DFT results

MgCdTe₂ [P4̄m2], Mn replacing Mg, growth conditions giving the lowest defect formation energy; r2SCAN+rVV10 with HSE06 band edges (remark: further charges may be stable); formation energy with Fermi level at valence band top (charge +2) 0.40 eV; formation energy with Fermi level at valence band top (charge +1) 0.16 eV; formation energy with Fermi level at valence band top (charge 0) 0.09 eV
Nb₂VCo₃ [P6₃/mmc]; r2SCAN + SOC; orbital moments (spins along a, Nb) 0.007 μB
EuPS₃ [P2₁/c]; r2SCAN+U; Curie Weiss temperature 0.25 K
Hf₃PdAu₂Al₃ [P6̄2m]; DFT-r2SCAN; field gradient Vzz (Au) -18.9 ×10²¹ V/m²; field gradient's asymmetry (Au) 0.00; quadrupole coupling size (Au) 251 MHz; highest NQR line (Au) 125 MHz
CuMg₁₄AlO₁₆ [Pmmm]; r2SCAN + SOC (remark: The undoped crystal's own electrons and holes change the coefficient by 10 μV/K or more up to 10¹⁸ per cm³ at 900 K, and the second set's often at heavier doping and lower temperature too. Those values hang on the gap, and on giving electrons and holes the same relaxation time. r2SCAN usually makes a gap too narrow. HSE06 gives these bands a gap of 2.64 eV); undoped Seebeck coefficient (600 K) -863 μV/K
amorphous AlO (atomic ratio Al:O = 40:60), Cr replacing Al, site-to-site average; DFT-HSE06 (remark: this method failed its lab check; a learned potential made the glass; the carrier often lies away from the defect); transition level above valence band (+3/+1) 0.16 eV; transition level below conduction band (+3/+1) 5.31 eV
film of cubic MgSe (100) on tetragonal BiOF (001); r2SCAN+rVV10 with HSE06 band edges (remark: this method missed its lab check); conduction offset (film less substrate) 1.44 eV
Au₂MnIn [P2/m]; r2SCAN + SOC; orbital moments (spins along [1 0 −0.11], Au) 0.019 μB; orbital moments (spins along [1 0 −0.11], Mn) -0.008 μB; orbital moments (spins along [1 0 −0.11], In) -0.003 μB; orbital moments (spins along b, Au) 0.019 μB; orbital moments (spins along b, Mn) -0.009 μB; orbital moments (spins along b, In) -0.003 μB
rhombohedral LaAlO₃ [R3̄c], Al monovacancy adjacent to Sr replacing La; DFT-r2SCAN (remark: the host may rearrange around Sr_La–v_Al(0); a level of Sr_La–v_Al may be missing); metastable transition level above valence band (0/-1) 0.58 eV
CaLa₂Pt [R3m]; DFT-r2SCAN; field gradient Vzz (Pt) -6.34 ×10²¹ V/m²; field gradient's asymmetry (Pt) 0.00
Y₆PtAg₅ [Cmmm]; DFT-r2SCAN; field gradient Vzz (Pt) 1.73 ×10²¹ V/m²; field gradient's asymmetry (Pt) 0.70
SrLaAuSeS2 [Cmcm]; r2SCAN+rVV10; field gradient Vzz (Au) 13.5 ×10²¹ V/m²; field gradient's asymmetry (Au) 0.87; quadrupole coupling size (Au) 178 MHz; highest NQR line (Au) 99.6 MHz
VCoIr [P6₃/mmc]; r2SCAN + SOC; magnetic anisotropy constant 16.6 MJ/m³; magnetic anisotropy energy 1.9 meV per magnetic atom
Bi2Ge2S5 [P-3m1]; HSE06 + SOC; undoped Seebeck coefficient (a, 900 K) -49 μV/K
HfO2 [Pca21], Co on Hf's site; r2SCAN with HSE06 band edges; emission width at 300 K (electron capture at charge -1) 0.68 eV
Ce2O2IBr [P4mm]; r2SCAN+U shifted to the HSE06 gap; refractive index at 589 nm (across c) 2.02; refractive index at 589 nm (along c) 1.94
VMo₃Cr₄ [Pmmm]; DFT-r2SCAN; mean spins with what they induce (V) 0.85 μB
Ni₃Pt [I4/mmm]; r2SCAN + SOC; magnetic anisotropy constant 3.92 MJ/m³; magnetic anisotropy energy 0.39 meV per magnetic atom; magnetic anisotropy field 14 T; magnetic hardness parameter 3.22; bound on the energy product 95 kJ/m³
BaAuSn₂Ge [I4mm]; DFT-r2SCAN; field gradient Vzz (Au) -5.70 ×10²¹ V/m²; field gradient's asymmetry (Au) 0.00
CaPtAu2Ga4 [R-3m]; DFT-r2SCAN; field gradient Vzz (Pt) -3.63 ×10²¹ V/m²; field gradient's asymmetry (Pt) 0.00
cubic MgAu (110) deposited on rhombohedral B (101̄1); r2SCAN+rVV10 (remark: this method failed a lab check: work of separation); work of separation 2.55 J/m²
K₂RuBr₄Cl₂ [C2/m]; r2SCAN + SOC; magnetic anisotropy constant 0.14 MJ/m³; magnetic anisotropy energy 0.21 meV per magnetic atom
MnPdAu [Cm]; r2SCAN + SOC; orbital moments (spins along [301], Mn) 0.014 μB; orbital moments (spins along b, Mn) 0.012 μB
CaIr₂Ga₂ [I4/mmm], Ir-193 Moessbauer spectrometry; DFT-r2SCAN; quadrupole splitting (Ir) 0.30 mm/s; field gradient Vzz (Ir) 1.94 ×10²¹ V/m²; field gradient's asymmetry (Ir) 0.00
WPd₆Au [P4/mmm]; DFT-r2SCAN; field gradient Vzz (W) 0.22 ×10²¹ V/m²; field gradient Vzz (Au) 6.22 ×10²¹ V/m²; field gradient's asymmetry (Au) 0.00; quadrupole coupling size (Au) 82.3 MHz; highest NQR line (Au) 41.1 MHz
NiIrZn [I4mm], Ir-193 Moessbauer spectrometry; DFT-r2SCAN; quadrupole splitting (Ir) 1.29 mm/s; field gradient Vzz (Ir) 8.38 ×10²¹ V/m²; field gradient's asymmetry (Ir) 0.00
VCrCoIr [Pmmm]; DFT-r2SCAN; field gradient's asymmetry (Co) 0.01
Ba₂PdCu₃Ge₄ [P4̄m2]; DFT-r2SCAN; elastic constant (C44) 34.5 GPa
BeSiP2 [I-42d]; DFT-r2SCAN; hole polaron mass 0.44 m_e
MnNiGe [P-62m]; r2SCAN + SOC; magnetic anisotropy constant 0.033 MJ/m³; magnetic anisotropy energy 0.0083 meV per magnetic atom
Pt(NO₃)₂ [P2₁/c], evaluated at temperature T = 300 K; r2SCAN+rVV10; frequency below which heat is carried (90%) 112 cm-1
orthorhombic La₂TiO₅, antisite Ti on the La sublattice, 4c position, (x, y, z) = (0.1, 0.25, 0.22), growth chemical potentials minimizing the defect's E_form; r2SCAN with HSE06 band edges; formation energy with Fermi level at valence band top (charge +1) -1.82 eV